Simulation summary

With DFT (r2SCAN), we obtain for an In atom (bonded to 5 O; 3.88 Å from the defect) at an O vacancy holding two H (charge 0; as two H on metals; the missing O was bonded to 1 In, 1 Ga and 1 Zn; nearest metals Ga at 1.8 Å, Zn at 2.2 Å, In at 2.3 Å, Zn at 2.8 Å and Ga at 3.6 Å) in amorphous InGaZnO4 (a-InGaZnO4) (remark: such values missed their lab check, which had only other elements; a learned potential made the glass; includes a lasting rearrangement of the glass) a ¹¹⁵In nuclear quadrupole coupling constant (C_Q) of -164 MHz and an electric-field-gradient (EFG) asymmetry η of 0.22.